Compound & System & Theory & Remark & ²⁹Si isotropic hyperfine coupling constant [MHz] & Anisotropic part b of the silicon-29 hyperfine interaction (where A∥ = a + 2b) [MHz] \\
\hline
Si & Ni(Si), charge -1, spin 1/2, about Cs symmetry, nucleus: Si with 4 Si at 2.36 Å, 5.98 Å from the atom with the most spin, mean of 2 alike & PBEsol on HSE06 geometries & not the lowest state that a search found; the ground state is unsure; the isotropic part lacks core polarization & -25.0 & -3.55 \\